DFT results

Cs3Ir2H9 (R-3c) | r²SCAN | volume per atom: 19 Å³ per atom